Compound  Space group  System  Functional  Remark  Result
MgAlB4  Immm  neutral Al vacancy, 24-atom cell  DFT (PBEsol)  -  density of states within about 0.4 eV of the Fermi level 0.214 states/eV per atom
cubic AlCuNi  F-43m, no. 216  (110)-oriented surface, slab thickness = 3.9 Å  DFT-LDA  -  density of states within about 0.2 eV of the Fermi level 0.447 states/eV per atom
Sn3SSe3Te2  -  point defect As_{Se} (site 3 of 3) in a sheet, 11.1% As substitution  DFT (PBEsol)  -  computed gap between filled and empty levels 0.000 eV
WMoSi4  P4/mmm  (110) surface, 9.0 Å film  PET-OMat-S (machine-learned potential)  -  surface energy 2.0 J/m2
TaNbRu2  P4/mmm  -  DFT (PBEsol)  -  bulk modulus 255 GPa
monoclinic Sn2Cu3Ag3  Pm, no. 6  point defect Ni_{Ag} (site 1 of 3), 16.7% Ni substitution  DFT (PBEsol)  -  lattice constant a 4.990 Å; lattice constant b 4.462 Å; lattice constant c 5.584 Å; mean distance from the doped site to its 12 nearest neighbours 2.778 Å; change in volume per atom -3.250 %
hexagonal MoW2NbS8  P-6m2, no. 187  point defect Sb_{S} (site 4 of 4), 12.5% Sb substitution  DFT (PBE)  doubtful  density of states within about 0.4 eV of the Fermi level 0.121 states/eV per atom
tetragonal NiCoCaAs2  I-4m2, no. 119  -  DFT (PBEsol)  -  energy of formation -0.7 eV/atom